When the aqueous cleavage of the Si-N bond of SiF3-N(SiH3)2 (a cluster model of silicon nitride) by water (helped by NH4⁺) (3 further explicit waters, etchant at 1 mol/L, associative path) is calculated with ωB97M-V/C-PCM//B3LYP-D4 (remark: this method missed its lab check; the change with temperature is unreliable; ωB97M-V's Si-N barriers are far below those from measured etch rates), the base-10 logarithm of the per-bond Eyring rate in s⁻¹ at 80 °C and an etchant concentration of 1 mol L⁻¹ is 3.0.
When the aqueous cleavage of the Si-C bond of Si(OSiH3)(OH)2-CH3 (a cluster model of a low-k organosilicate) by HF (3 further explicit waters, etchant at 1 mol/L, associative path) is calculated with ωB97M-V/C-PCM//B3LYP-D4 (remark: this method missed its lab check; the change with temperature is unreliable), the base-10 logarithm of the per-bond Eyring rate in s⁻¹ at 80 °C and an etchant concentration of 1 mol L⁻¹ is -13.8.
We ran PBE0-D3(BJ)/SMD//B3LYP-D4 on the aqueous oxidation of the Ge-Ge bond of GeH2(GeH3)-GeH3 (a cluster model of germanium) by H2O2 with HCl (3 extra waters included explicitly, relative to the preassociated etchant at 1 M, single-step oxidation path) (remark: this method missed its lab check; the change with temperature is unreliable; ωB97M-V's barriers for Ge and SiGe are far above those from measured etch rates) and found that its lg(k/s⁻¹) per bond from Eyring theory at 80 °C and c(preassociated etchant) = 1 mol/L is -8.9.
We ran LC-ωPBE-D3(BJ)/SMD//B3LYP-D4 on the aqueous-phase scission of the Si-C linkage by OH⁻ in the SiF3-CH3 cluster representing an organosilicate low-κ dielectric (microsolvated by 4 extra waters, 1 mol/L etchant, associative route) (remark: this method missed its lab check; the change with temperature is unreliable) and found that its base-10 logarithm of the per-bond Eyring rate in s⁻¹ at 80 °C and an etchant concentration of 1 mol L⁻¹ is -6.8.